Q: What does r2SCAN+rVV10 give for TiWC in P3m1, No. 156 (remark: doubtful: it includes the strain energy of another functional's geometry)?
A: The ΔE_f is -0.6 eV atom⁻¹.

Task: estimate the AM05 result for AgCuCoSn in R3m (remark: doubtful: it includes the strain energy of another functional's geometry).
Answer: ΔE_f 0.1 eV atom⁻¹

Q: What does DFT (PBEsol) give for In2Al2Sb3As in R3m (remark: doubtful: it includes the strain energy of another functional's geometry)?
A: The ΔE_f is -0.1 eV atom⁻¹.

Q: What does vdW-DF-C09 give for rhombohedral BiAlO3?
A: The ΔE_f is -2.3 eV atom⁻¹.

Q: What does DFT (PBE) give for Mg7Ta in Fm-3m, No. 225?
A: The ΔE_f is 0.2 eV atom⁻¹.

Task: estimate the DFT-LDA result for CSi3O8 in C2/m, No. 12 (remark: doubtful: it includes the strain energy of another functional's geometry).
Answer: ΔE_f -2.2 eV atom⁻¹

Task: estimate the r2SCAN meta-GGA result for ordered In0.6Ga0.4P0.8As0.2 in R3m, No. 160 (remark: doubtful: it includes the strain energy of another functional's geometry).
Answer: ΔE_f -0.4 eV atom⁻¹

Q: What does r2SCAN meta-GGA give for NaLiSbNbO6 in R3, No. 146?
A: The ΔE_f is -2.3 eV atom⁻¹.